Calculated properties

[rev-vdW-DF2] Al(CH3CH(CH2)CH3)Cl2 adsorbed on Al/Cu-terminated η2-CuAl(001) (axes b < c < a): ΔE_ZPE,ads = 0 eV, adsorbate net charge from Bader charge analysis = -0.42 e, ΔWF on adsorption, 1.23 nm² per adsorbate = 0.08 eV, upper end of the adsorbate's harmonic vibrational spectrum = 3000 cm-1
[rev-vdW-DF2] CH3N(CH3)CH2CH2NCH2 on Co/Si-terminated CoSi2(110): ΔE_ZPE,ads = 0.1 eV, adsorbate net charge from Bader charge analysis = -1.24 e, ΔWF on adsorption, 1.21 nm² per adsorbate = -1.13 eV, upper end of the adsorbate's harmonic vibrational spectrum = 3044 cm-1
[rev-vdW-DF2] SiCl3OC(CH3)(CHC(CH3)(O)) adsorbed on Ni/Si-terminated NiSi(010) (axes b < a < c) (remark: a lower, chelated state may have been missed): ΔE_ZPE,ads = -0.02 eV, adsorbate net charge from Bader charge analysis = -1.61 e, ΔWF on adsorption, 1.73 nm² per adsorbate = -0.69 eV, upper end of the adsorbate's harmonic vibrational spectrum = 3061 cm-1
[rev-vdW-DF2] Al(N(CH3)2)2(Me-amd) adsorbed on Al/Cu-terminated θ-CuAl2(101), Me-amd: N,N'-dimethylacetamidinate: ΔE_ZPE,ads = 0.12 eV, adsorbate net charge from Bader charge analysis = -0.50 e, ΔWF on adsorption, 1.88 nm² per adsorbate = -1.42 eV, upper end of the adsorbate's harmonic vibrational spectrum = 3082 cm-1
[rev-vdW-DF2] Al(N(CH3)2)3/Ni2Al3(10-11) (Al-terminated): ΔE_ZPE,ads = 0.03 eV, ΔWF on adsorption, 1.93 nm² per adsorbate = -0.32 eV, upper end of the adsorbate's harmonic vibrational spectrum = 3016 cm-1
[rev-vdW-DF2] adsorbed C6H6 on Si–Ti-terminated C54-TiSi2(131) (lattice constants ordered a < b < c): ΔE_ZPE,ads = 0.02 eV, adsorbate net charge from Bader charge analysis = -0.35 e, ΔWF on adsorption, 1.11 nm² per adsorbate = -0.53 eV, upper end of the adsorbate's harmonic vibrational spectrum = 3099 cm-1
[rev-vdW-DF2] Al(N(CH3)2)2(CH3O) adsorbed on Al-terminated D023-ZrAl3(110): ΔE_ZPE,ads = 0.06 eV, adsorbate net charge from Bader charge analysis = -1.24 e, ΔWF on adsorption, 1.47 nm² per adsorbate = -0.94 eV, upper end of the adsorbate's harmonic vibrational spectrum = 3026 cm-1
[rev-vdW-DF2] c-C5H6/RuAl(110) (Al/Ru-terminated): ΔE_ZPE,ads = 0.03 eV, adsorbate net charge from Bader charge analysis = -0.54 e, ΔWF on adsorption, 1.01 nm² per adsorbate = -0.61 eV, upper end of the adsorbate's harmonic vibrational spectrum = 3075 cm-1
[rev-vdW-DF2] CH3CH2CH3 on Si/Ti-terminated Ti5Si3(0001) (remark: the program warned about an electronic state): ΔE_ZPE,ads = 0.01 eV, adsorbate net charge from Bader charge analysis = -0.09 e, ΔWF on adsorption, 1.44 nm² per adsorbate = -0.51 eV, upper end of the adsorbate's harmonic vibrational spectrum = 3001 cm-1
[rev-vdW-DF2] SiH3OCH3 adsorbed on Si-terminated HfSi(210) (axes b < c < a): ΔE_ZPE,ads = 0.02 eV, adsorbate net charge from Bader charge analysis = -0.65 e, ΔWF on adsorption, 1.07 nm² per adsorbate = -0.32 eV, upper end of the adsorbate's harmonic vibrational spectrum = 3026 cm-1
[rev-vdW-DF2] CH3CH(CH3)OH/Pt(111) adsorption system: ΔE_ZPE,ads = 0.02 eV, adsorbate net charge from Bader charge analysis = 0.13 e, ΔWF on adsorption, 1.29 nm² per adsorbate = -0.84 eV, upper end of the adsorbate's harmonic vibrational spectrum = 3525 cm-1
[rev-vdW-DF2] HBr adsorbed on the ScSi (010) face terminated by scandium and silicon (c axis shortest, b axis longest) (remark: some starts fell apart, so it may be short-lived): ΔE_ZPE,ads = 0.01 eV, adsorbate net charge from Bader charge analysis = -0.20 e, ΔWF on adsorption, 1.16 nm² per adsorbate = -0.12 eV, upper end of the adsorbate's harmonic vibrational spectrum = 1853 cm-1